Calculated properties

According to r2SCAN+rVV10, zirconium-doped wurtzite AlN (6.25% of the cation sites) with 2.08% compensating cation vacancies (stress-free, one quasi-random Al44Zr3N48 cell) has a mass per unit volume of 3.467 g/cm^3, an effective polar phonon frequency for E ⊥ c of 653 cm⁻¹ and an ω$_{eff}$,∥ of the polar phonons (∥ c) of 521 cm⁻¹.